Simulation summary

dmap adsorbed on Al-terminated Ni2Al3(10-11), dmap: 1-dimethylamino-2-propoxide by r2SCAN+rVV10//rev-vdW-DF2 (remark: the same calculation in rev-vdW-DF2 missed its lab check) => energy of formation from CH4(g), H2O(g), NH3(g) and H2(g) 2.32 eV
NbSi2 (P6222), W on Nb's site by RPBE on r2SCAN geometries (remark: not checked against measurements) => heat of solution of tungsten (references: bulk W and bulk Nb) 0.83 eV
amorphous oxide with a metal composition of In:Ga:Zn = 2:1:1, In atom (bonded to 6 O; 3.27 Å from the defect) at interstitial H (charge +1; as a hydroxyl; nearest metals Zn at 2.5 Å, In at 2.5 Å, Ga at 2.7 Å, In at 2.7 Å and In at 2.9 Å) by r2SCAN (remark: such values missed their lab check, which had only other elements; a learned potential made the glass; includes a lasting rearrangement of the glass) => C_Q(¹¹⁵In) 122 MHz, EFG asymmetry parameter η 0.73
acid hydrolysis of the Si–O bond in the SiO2 cluster model Si(OSiH3)2F-OSiH3 by aqueous H3O⁺, associative attack at 1 molar etchant, with 3 more water molecules included explicitly by LC-ωPBE-D3(BJ)/SMD//B3LYP-D4 (remark: this method missed its lab check; in ωB97M-V/SMD it lies below a neighboring minimum, so is no barrier from that side; probably too high, as the hydronium must stay beside the bond) => Gibbs free energy change from the isolated reactants to transition state 3 (silicon–oxygen bond scission) at 25 °C 80.6 kJ mol⁻¹
unmodified TiC (100) surface, ordered monolayer of the thiol C18H38S (R-SH → RS* + ½ H2, R = octadecyl), coverage 3.57 molecules nm⁻², 1 per surface cell by rev-vdW-DF2 (remark: this kind of calculation missed its lab check; such tilts were far too large) => chain tilt θ_t away from the perpendicular to the surface 52 degrees
Si-H oxidation in Si(OSiH3)(SiH3)2-H by H2O2 with HF in water (Si native oxide cluster model), 3 additional explicit water molecules, 1 M preassociated etchant, stepwise oxidation by ωB97M-V/C-PCM//B3LYP-D4 (remark: this method missed its lab check; the change with temperature is unreliable) => log10(k_Eyring/s⁻¹) per bond at 80 °C with 1 mol/L pre-associated etchant -6.8
bare Mo(110), band of the umbrella of CH3 bonded to O (one mode per cell) at the reacting site before the step OMe* → O* + CH3* (earlier: OMe is adsorbed alone), 1.1 nm² cell by PBEsol (remark: not checked against measurements) => infrared intensity per cell for polarization perpendicular to the surface 6.1 km/mol
a-HfO2 with F coverage of 6.7 nm⁻², Ti atom (bonded to 4 Cl, and to O and F of the surface) of intact adsorbed TiCl4, surface coverage 0.84 nm⁻² by r2SCAN ΔSCF on r2SCAN+rVV10 geometries (remark: not checked against measurements; one small patch, and a learned potential made the glass; the surface is metastable, as it has a lower form; a bond of the surface opens; less sure, as electrons probably drifted into a level that the hole pulls down; less sure for a transition metal in a compound) => ΔBE(Ti 2p3/2) vs. gas-phase TiCl4 (reference Ti bonded to 4 Cl) -1.35 eV, final-state component ΔE_final of the Ti 2p3/2 shift from Ti bonded to 4 Cl in TiCl4 gas -1.51 eV